Computed values

Calculations on rhombohedral CuAu3Zn4 in R-3m with DFT-r2SCAN yield an occupation n_3d per Cu atom of 9.8, a mean energy of the filled copper 3d states measured from the Fermi level of -3.13 eV, an occupation n_5d per Au atom of 9.8, a mean energy of the filled gold 5d states measured from the Fermi level of -5.30 eV, an occupation n_3d per Zn atom of 10 and a mean energy of the filled zinc 3d states measured from the Fermi level of -7.91 eV.